First-principles data

Crystal, Space group, System, Theory, Remark, Result
Ca4GeS5, "I4, #79", -, HSE06, doubtful: it includes the strain energy of another functional's geometry, energy of formation -1.85 eV/atom
AgGaCl3Br, "P1, #1", -, SevenNet-0+D3(BJ) (machine-learned potential), -, volume 27.9 Å³/atom
TaRuIrAl, Pmmm, -, HSE06, -, volume 14.7 Å³/atom
SrCu4P2, "R-3m, #166", -, HSE06, -, energy of formation -0.49 eV/atom
Cd4SSeTe2, "R3m, #160", -, r2SCAN, -, theoretical smallest direct gap 0.510 eV
Cu2InBS4, "I-4, #82", -, r2SCAN, -, density 4.528 g/cm³; mean distance to the nearest neighbour 2.107 Å; lattice constant a 5.219 Å; lattice constant c 10.26 Å; mean distance from the In site to its 4 nearest neighbours 2.465 Å
Cr2MoRh9, "P-3m1, #164", -, optB88-vdW, doubtful: it includes the strain energy of another functional's geometry, energy of formation -0.15 eV/atom
ZrTi2Pt3Si3, "P3m1, #156", +2% biaxial strain in the (0001) plane, PET-OMat-S (machine-learned potential), -, "energy relative to the unstrained cell 12.19 meV/atom; mean in-plane stress, positive in tension 5.402 GPa"